GaNi3Sc3 (Cmcm) was studied in r2SCAN, where its smallest nickel–nickel separation d_min equals 2.33 Å, its shortest Ni–Ga distance equals 2.45 Å and its shortest Sc–Ni distance equals 2.60 Å.